DFT results

Crystal & Space group & System & Functional & Elastic strain energy [meV/atom] & Average in-plane stress (σ_xx + σ_yy)/2 (tensile > 0) [GPa] \\
\hline
rhombohedral AuCa2ClO2 & R-3m & -1% biaxial strain in the (0001) plane & MS0 & 1.763 & -1.312 \\